DFT results

Task: estimate the DFT (PBEsol) result for a sheet of WTe2 (+1.6% uniaxial strain in its plane, at right angles to a shortest lattice vector) (remark: without LO-TO splitting).
Answer: highest phonon wavenumber at q = 0 (without LO–TO splitting) 247 cm-1

Task: estimate the PET-OMat-S (machine-learned potential) result for trigonal Cs3Cl2Br [P-3m1, trigonal].
Answer: volume per atom 39.1 A^3/atom